First-principles data

A neutral Te interstitial in Cd4SSe2Te in Amm2 (32-atom cell, from the pure elements) was studied in PBEsol, where its formation energy equals 1.64 eV.